Q: What does HSEsol give for RhSiTe (Pbca, No. 61)?
A: The theoretical band gap is 0.65 eV.

Q: What does r²SCAN give for Ca4LaBiTa2O12 (P21, No. 4)?
A: The lattice thermal conductivity along the a axis at room temperature from the Boltzmann transport equation with r2SCAN is 2.12 W m⁻¹ K⁻¹, the b-axis κ_l at room temperature obtained by solving the BTE with the r²SCAN functional is 2.12 W m⁻¹ K⁻¹, the κ_L,c(300 K) from DFT (r2SCAN) + phonon BTE is 2.14 W m⁻¹ K⁻¹, the phonon mean free path at which the normalized cumulative κ_L reaches 0.5 (BTE with r2SCAN, T = 300 K) is 37.1 nm, the lattice contribution to the thermal conductivity at room temperature (directional average, single isotope per element, r2SCAN + BTE) is 2.13 W m⁻¹ K⁻¹ and the four-phonon (4ph) share of scattering among the phonons responsible for heat transport at room temperature from the Peierls–Boltzmann equation in r2SCAN is 8.3 %.

Q: What does r²SCAN+rVV10 give for the (100) surface of Mo3Sb4AsTe2 (I4/mmm)?
A: The E_surf is 1.25 J/m².

Task: estimate the r²SCAN result for Nd2NiPdO5 (P2/m, No. 10).
Answer: bulk modulus K 158 GPa

Q: What does r²SCAN, with independent particles give for Sc4Hf2Tc3Al3 (P-3m1)?
A: The film extinction coefficient at 365 nm is 3.10 and the n (film, λ = 365 nm) is 3.38.

Q: What does vdW-DF3-opt2 give for Sn3Sb2Te2 (R-3m)?
A: The formation energy from the elements is -0.08 eV/atom.

Task: estimate the r²SCAN result for Ta6O (P-1).
Answer: formation energy from the elements -0.60 eV/atom

Task: estimate the r²SCAN result for Sr2C12HF (P-6m2, No. 187).
Answer: crystal density 3.28 g cm⁻³, E_hull (compound itself excluded from the hull) 13 meV per atom, E_coh 6.62 eV/atom and total DOS at the Fermi energy 0.18 per eV per atom

Q: What does r²SCAN, from the optical spectrum give for C19H52Br (Pmm2, No. 25)?
A: The ħω_p (Drude) is 1.99 eV.

Q: What does r²SCAN give for RbAu2PO4 (I-42d, No. 122) (remark: without LO-TO splitting)?
A: The highest phonon wavenumber at q = 0 (without LO–TO splitting) is 1061 cm-1.

Q: What does r²SCAN give for Dy2Ir2In (P4/mbm, No. 127)?
A: The crystal density is 12.92 g cm⁻³ and the total DOS at the Fermi energy is 0.504 per eV per atom.

Q: What does r²SCAN give for Ba2InPaS6 (P21/c, No. 14)?
A: The average volume per atom is 26.8 Å3/atom.

Q: What does r²SCAN give for WSi2N4 (R3m, No. 160)?
A: The average volume per atom is 10.6 Å3/atom.

Task: estimate the GGA-PBEsol result for the (001) facet of NbMo2C2 (Cmcm, No. 63) (remark: perhaps lowered by a distortion).
Answer: E_surf 2.39 J/m²

Task: estimate the LDA result for the (112) surface of U8TiMo2Ru (Pmmm).
Answer: WF 4.06 eV

Task: estimate the GW (G0W0@HSE06) result for ZrI2 (P63/mmc, No. 194) (start: HSE06).
Answer: theoretical band gap 0.81 eV
In experiments on ZrI2 (α (β-MoTe2 type), P21/m), the band gap is 0.1 eV (approximate, electrical).